We ran PBE on hexagonal TaW2N3 (space group P-6m2, no. 187) and found that its lowest optical phonon frequency at Γ (imaginary shown as negative) is 96.01 cm^-1. When orthorhombic PdNiGe (space group Amm2, no. 38) is calculated with MACE-MPA-0 (machine-learned potential), the lowest optical phonon frequency at Γ (imaginary shown as negative) is 76.57 cm^-1. When cubic LiBeIrCu (space group F-43m, no. 216) is calculated with PBEsol, the lowest optical phonon frequency at Γ (imaginary shown as negative) is 180.1 cm^-1. When monoclinic CoPtAl2 (space group P2_1, no. 4) is calculated with MACE-MPA-0 (machine-learned potential), the lowest optical phonon frequency at Γ (imaginary shown as negative) is 97.25 cm^-1. We ran PET-OMAD-S (machine-learned potential) on orthorhombic ordered Zr0.5Ti0.5Si (space group Pmn2_1, no. 31) and found that its lowest optical phonon frequency at Γ (imaginary shown as negative) is 154.2 cm^-1. When monoclinic ordered Sn0.5Si0.5O2 (space group C2, no. 5) is calculated with MACE-MPA-0 (machine-learned potential), the lowest optical phonon frequency at Γ (imaginary shown as negative) is 74.17 cm^-1. When cubic Ni2AuSn (space group Fm-3m, no. 225) is calculated with PBEsol, the lowest optical phonon frequency at Γ (imaginary shown as negative) is 135.2 cm^-1. We ran PET-OMAD-S (machine-learned potential) on Ga2Al3P4As (space group R3m) and found that its lowest optical phonon frequency at Γ (imaginary shown as negative) is 48.59 cm^-1. We ran MACE-MPA-0+D3(BJ) (machine-learned potential) on trigonal GeSSe (space group P3m1, no. 156) and found that its lowest optical phonon frequency at Γ (imaginary shown as negative) is 138.5 cm^-1. We ran rev-vdW-DF2 on tetragonal ordered FeS0.5Se0.5 (space group P4mm, no. 99) and found that its lowest optical phonon frequency at Γ (imaginary shown as negative) is 185.5 cm^-1. When Sn5ZnO6 (space group Pmm2) is calculated with SevenNet-0+D3(BJ) (machine-learned potential), the lowest optical phonon frequency at Γ (imaginary shown as negative) is 40.78 cm^-1. We ran PET-OMat-S (machine-learned potential) on monoclinic Ag2CuAl2 (space group C2/m, no. 12) and found that its lowest optical phonon frequency at Γ (imaginary shown as negative) is 75.71 cm^-1. We ran PET-MAD-S 1.6+D3(BJ) (machine-learned potential) on TiAsCl (space group P3m1) and found that its lowest optical phonon frequency at Γ (imaginary shown as negative) is 166.1 cm^-1. When orthorhombic In3PAs2 (space group Imm2, no. 44) is calculated with LDA, the lowest optical phonon frequency at Γ (imaginary shown as negative) is 53.01 cm^-1. When BiSbSTe2 (space group Cm) is calculated with PBEsol, the lowest optical phonon frequency at Γ (imaginary shown as negative) is 35.48 cm^-1. We ran PBEsol on orthorhombic MnCoNi2 (space group Pmmm, no. 47) (remark: not the ground state; doubtful) and found that its lowest optical phonon frequency at Γ (imaginary shown as negative) is 161.1 cm^-1. We ran PBEsol on rhombohedral ordered Cd0.8Hg0.2S0.2Se0.8 (space group R3m, no. 160) and found that its lowest optical phonon frequency at Γ (imaginary shown as negative) is 19.11 cm^-1. When rhombohedral ordered In0.6Ga0.2Al0.2As (space group R3m, no. 160) is calculated with PBEsol, the lowest optical phonon frequency at Γ (imaginary shown as negative) is 33.27 cm^-1. We ran PET-MAD-S 1.6+D3(BJ) (machine-learned potential) on Al2CS (space group R3m) and found that its lowest optical phonon frequency at Γ (imaginary shown as negative) is 150.6 cm^-1. When tetragonal ScVMnCo (space group P4mm, no. 99) is calculated with PBEsol, the lowest optical phonon frequency at Γ (imaginary shown as negative) is 114.3 cm^-1. When ZrSnS4 (space group P2/m) is calculated with r2SCAN+rVV10, the lowest optical phonon frequency at Γ (imaginary shown as negative) is 44.87 cm^-1. When rhombohedral ordered Cd0.6Hg0.2Zn0.2Te (space group R3m, no. 160) is calculated with PBE, the lowest optical phonon frequency at Γ (imaginary shown as negative) is 18.21 cm^-1. We ran PET-MAD-S 1.6+D3(BJ) (machine-learned potential) on monoclinic In4Ga2Se5S (space group Cm, no. 8) and found that its lowest optical phonon frequency at Γ (imaginary shown as negative) is 42.67 cm^-1. When orthorhombic HgZn2SeTe2 (space group Imm2, no. 44) is calculated with Stillinger-Weber (force field), the lowest optical phonon frequency at Γ (imaginary shown as negative) is 54.90 cm^-1.